CuAu-I ordered InGaAs2 in P-4m2, S on As's site next to interstitial H, In and Ga in alternate (001) planes (the real alloy is mostly random), charge 0, Cs symmetry by HSE06 at r²SCAN's lattice → defect bond length d_H-Ga from a single-k-point calculation in the 64-site supercell 1.616 Å, defect bond length d_S-Ga from a single-k-point calculation in the 64-site supercell 2.372 Å